Pt<sub>3</sub>Sn(111)/wurtzite-type BeO(10−10) interface | r2SCAN+rVV10 (remark: this method failed a lab check: a work of adhesion's change between two substrates) | reversible work per unit area to separate the interface into two free surfaces 0.66 J/m^2 | work of adhesion W<sub>ad</sub> (at most 2γ_metal) 0.66 J/m^2 | θ<sub>c</sub> 128 °
crystalline HfMoC<sub>2</sub> deposited on amorphous HfO<sub>2</sub>, with 4.5 interfacial O atoms per nm² | r2SCAN with HSE06 band edges (remark: a learned potential made the glass; doubtful) | Φ<sub>Bp</sub> 3.918 eV
tetragonal CdSnAs<sub>2</sub>(100) with a cubic CdS(100) overlayer, lattice match 3 | HSE06 hybrid DFT (remark: not checked against measurements) | ΔE<sub>v</sub> (CdS relative to CdSnAs<sub>2</sub>) -1.73 eV | ΔE<sub>c</sub> (CdS relative to CdSnAs<sub>2</sub>) 0.19 eV
cubic NbN(100) on a rhombohedral CuGaO<sub>2</sub>(01-12) substrate | r2SCAN+rVV10 with HSE06 band edges (remark: this method failed a lab check: a barrier's change between two metals on one substrate) | Φ<sub>Bn</sub> 0.62 eV | Φ<sub>Bp</sub> 1.82 eV
tetragonal Mo<sub>2</sub>B(001) on a defect chalcopyrite ZnIn<sub>2</sub>Se<sub>4</sub>(100) substrate | r2SCAN+rVV10 | shortest interatomic distance across the interface 2.59 Å | interface dipole -0.67 eV
tetragonal Ta<sub>2</sub>Se(001) on a cubic C(100) substrate | r2SCAN+rVV10 | shortest interatomic distance across the interface 1.95 Å
YIr<sub>2</sub>/O-terminated diamond(001) contact | r2SCAN with HSE06 band edges (remark: this method failed its lab check) | Φ<sub>Bn</sub> 3.95 eV | Φ<sub>Bp</sub> 1.35 eV
Nb<sub>3</sub>Ga/3C-SiC(001) contact | r2SCAN meta-GGA | interfacial energy per unit area (γ<sub>int</sub>) 1.68 J/m^2